Simulation summary

We ran r2SCAN+rVV10 on wz-AlN with a cation-site B concentration of 16.7% ((0001) film at +3% biaxial strain, one quasi-random Al40B8N48 cell) and found that its mean Born effective charge of Al, ⊥ c is 2.56 e, its mean Z*_33 of Al (3 ∥ c) is 2.78 e, its mean Born effective charge of B, ⊥ c is 2.43 e, its mean Z*_33 of B (3 ∥ c) is 2.35 e, its mean Born effective charge of N, ⊥ c is -2.54 e and its mean Z*_33 of N (3 ∥ c) is -2.71 e.

We ran r2SCAN+rVV10 on wurtzite Al0.75Sc0.25N with O on 6.25% of the anion sites and compensating vacancies on 2.08% of the cation sites ((0001) film at +3% biaxial strain, one quasi-random Al35Sc12N45O3 cell) and found that its mean Born effective charge of Al, ⊥ c is 2.62 e, its mean Z*_33 of Al (3 ∥ c) is 2.78 e, its mean Born effective charge of Sc, ⊥ c is 2.98 e, its mean Z*_33 of Sc (3 ∥ c) is 3.36 e, its mean Born effective charge of N, ⊥ c is -2.69 e and its mean Z*_33 of N (3 ∥ c) is -2.86 e.

When wurtzite-structure AlN containing 8.33 at.% gallium and 8.33 at.% gadolinium relative to total cations (stress-free, one quasi-random Al40Ga4Gd4N48 cell) is calculated with r2SCAN+rVV10, the mean Born effective charge of Al, ⊥ c is 2.57 e, the mean Z*_33 of Al (3 ∥ c) is 2.71 e, the mean Born effective charge of Ga, ⊥ c is 2.60 e, the mean Z*_33 of Ga (3 ∥ c) is 2.74 e, the mean Born effective charge of Gd, ⊥ c is 3.17 e and the mean Z*_33 of Gd (3 ∥ c) is 3.26 e.

We ran r2SCAN+rVV10 on wurtzite AlN with Mg on 16.7% of the cation sites and Hf on 16.7% of the cation sites ((0001) film at -2% biaxial strain, one quasi-random Al32Mg8Hf8N48 cell) and found that its mean Born effective charge of Al, ⊥ c is 2.60 e, its mean Z*_33 of Al (3 ∥ c) is 2.71 e, its mean Born effective charge of Mg, ⊥ c is 1.84 e, its mean Z*_33 of Mg (3 ∥ c) is 1.99 e, its mean Born effective charge of Hf, ⊥ c is 3.57 e and its mean Z*_33 of Hf (3 ∥ c) is 3.86 e.

We ran r2SCAN+rVV10 on wurtzite AlN with B on 8.33% of the cation sites and Y on 8.33% of the cation sites (stress-free, one quasi-random Al40B4Y4N48 cell) and found that its mean Born effective charge of Al, ⊥ c is 2.57 e, its mean Z*_33 of Al (3 ∥ c) is 2.74 e, its mean Born effective charge of B, ⊥ c is 2.31 e, its mean Z*_33 of B (3 ∥ c) is 2.42 e, its mean Born effective charge of Y, ⊥ c is 3.26 e and its mean Z*_33 of Y (3 ∥ c) is 3.26 e.

When wz-AlN with a cation-site Lu concentration of 8.33% ((0001) film at 0% biaxial strain, one quasi-random Al44Lu4N48 cell) is calculated with r2SCAN+rVV10, the mean Born effective charge of Al, ⊥ c is 2.56 e, the mean Z*_33 of Al (3 ∥ c) is 2.71 e, the mean Born effective charge of Lu, ⊥ c is 2.82 e, the mean Z*_33 of Lu (3 ∥ c) is 3.09 e, the mean Born effective charge of N, ⊥ c is -2.58 e and the mean Z*_33 of N (3 ∥ c) is -2.74 e.

We ran r2SCAN+rVV10 on wurtzite-structure AlN containing 33.3 at.% magnesium and 16.7 at.% tantalum relative to total cations (stress-free, one quasi-random Al24Mg16Ta8N48 cell) and found that its mean Born effective charge of Al, ⊥ c is 2.67 e, its mean Z*_33 of Al (3 ∥ c) is 2.80 e, its mean Born effective charge of Ta, ⊥ c is 3.84 e, its mean Z*_33 of Ta (3 ∥ c) is 4.48 e, its mean Born effective charge of Mg, ⊥ c is 1.81 e and its mean Z*_33 of Mg (3 ∥ c) is 2.05 e.

When Pca2_1 HfO2 with 12.5 cat.% Al clustered on adjacent cation sites and compensating V_O on 3.12% of O sites (stress-free, Hf28Al4O62 cell) is calculated with r2SCAN+rVV10, the Z*(Al), mean is 3.22 e, the Z*(Hf), mean is 5.12 e and the Z*(O), mean is -2.52 e.

When HfO2 in the tetragonal P42/nmc structure with Al replacing 6.25% of the cations, charge-balanced by vacancies on 1.56% of the O sites (clamped to the polar phase's (111) plane at +2% biaxial strain, in its own lowest orientation, one quasi-random Hf30Al2O63 cell) is calculated with r2SCAN+rVV10 (remark: the tetragonal cell is distorted, and is tetragonal only on average), the Z*(Al), mean is 3.08 e, the Z*(Hf), mean is 5.16 e and the Z*(O), mean is -2.55 e.

When wurtzite-structure AlN containing 16.7 at.% calcium and 16.7 at.% hafnium relative to total cations ((0001) film at +1% biaxial strain, one quasi-random Al32Ca8Hf8N48 cell) is calculated with r2SCAN+rVV10, the mean Born effective charge of Al, ⊥ c is 2.64 e, the mean Z*_33 of Al (3 ∥ c) is 2.75 e, the mean Born effective charge of Ca, ⊥ c is 2.16 e, the mean Z*_33 of Ca (3 ∥ c) is 2.24 e, the mean Born effective charge of Hf, ⊥ c is 3.48 e and the mean Z*_33 of Hf (3 ∥ c) is 3.88 e.

We ran r2SCAN+rVV10 on wurtzite-structure AlN containing 16.7 at.% calcium and 16.7 at.% zirconium relative to total cations (stress-free, one quasi-random Al32Ca8Zr8N48 cell) and found that its mean Born effective charge of Al, ⊥ c is 2.64 e, its mean Z*_33 of Al (3 ∥ c) is 2.74 e, its mean Born effective charge of Ca, ⊥ c is 2.18 e, its mean Z*_33 of Ca (3 ∥ c) is 2.25 e, its mean Born effective charge of Zr, ⊥ c is 3.78 e and its mean Z*_33 of Zr (3 ∥ c) is 4.03 e.